α-quartz SiO2(0001) with 9.7 geminal silanols per nm², etch step (*O)2SiF2 + H2(g) → (*O)SiHF2 + *OH (H2 breaking the Si-O back bond), 1.44 nm² cell / HSE06-D3(BJ)//r2SCAN+rVV10 / calculated gap of the thin slab with its surface states (before the step) 7.41 eV / highest occupied level of the slab (before the step, relative to vacuum) -9.11 eV / lowest unoccupied level of the slab (before the step, relative to vacuum) -1.70 eV / calculated gap of the thin slab with its surface states (at the transition state) 7.51 eV / calculated gap of the thin slab with its surface states (with the products adsorbed) 7.48 eV
NH<sub>2</sub>/H-terminated Si(100)-(2×1) (one of each per dimer, all NH<sub>2</sub> on one side of the row), etch step (*Si)2(*SiH)Si(NH2) + HF(g) → (*Si)(*SiH)SiF(NH2) + *SiH (HF breaking the Si-Si back bond), in-plane cell area of 1.18 nm² / HSE06-D3(BJ)//r2SCAN+rVV10 (remark: its k-points omit Γ, so the gap may be too wide) / calculated gap of the thin slab with its surface states (before the step) 1.96 eV / highest occupied level of the slab (before the step, relative to vacuum) -4.82 eV / lowest unoccupied level of the slab (before the step, relative to vacuum) -2.86 eV / calculated gap of the thin slab with its surface states (at the transition state) 2.04 eV
(0001) face of beta-Si<sub>3</sub>N<sub>4</sub> carrying 6.0 NH<sub>2</sub> and 6.0 NH groups per square nanometer, etch step (*N)2(*NH)SiF + HF(g) → (*N)2SiF2···*NH2 (HF adding across the Si-N back bond (to *NH); biaxially strained by -2%), in-plane cell area of 1.44 nm² / HSE06-D3(BJ)//r2SCAN+rVV10 / calculated gap of the thin slab with its surface states (before the step) 4.23 eV / highest occupied level of the slab (before the step, relative to vacuum) -4.98 eV / lowest unoccupied level of the slab (before the step, relative to vacuum) -0.75 eV / calculated gap of the thin slab with its surface states (at the transition state) 4.53 eV / calculated gap of the thin slab with its surface states (with the products adsorbed) 4.35 eV